Computed values

N diffusion along the coincidence interface of Mo(110) with N-terminated WC-type TaN(0001), 15:14 coincidence cell, rotation angle 0.4°, TaN strained by 1.4% and -0.7% by DFT-r2SCAN (remark: this method missed its lab check; an idealized interface) → energy penalty for substitutional occupancy by N relative to its most stable state there 1.41 eV, interstitial nitrogen energy relative to the most stable nitrogen state there 0.00 eV